First-principles data

We ran RPBE ΔSCF on r2SCAN+rVV10 geometries on a surface Pt atom (bonded to 9 Pt, and to O of the adsorbate; 0.1 Å above the adsorbate-free surface's top heavy atom; one of 3 alike) beside the adsorbed product of the step OH* → O* + H* (earlier: OH is adsorbed alone) on adsorbate-free Pt (111) facet (adsorption density 0.94 nm⁻²) (remark: the program warned about the relaxation's electronic state; the product may have lower forms) and found that its Pt 4f7/2 core-level binding energy relative to E_F (calibrated against one experimental peak) is 71.20 eV and its XPS chemical shift of Pt 4f7/2 from the substrate component is 0.14 eV.